DFT results

Calculations on a neutral Pd(Pt) center in hexagonal Pt2Pd7 (P-62m) (27-atom simulation cell, Pd-rich chemical potentials) with r2SCAN yield a defect formation energy of 0.3 eV.